GaN in the flat-layer P6_3/mmc-type hexagonal structure (planarity imposed), 16.7% of cation sites occupied by Yb, cell and ions relaxed to zero stress, single Ga40Yb8N48 SQS cell | r²SCAN+rVV10 (remark: the same calculation in HSE06 missed its lab check; 4f levels left out) | calculated band gap Eg (counting any defect levels) 1.62 eV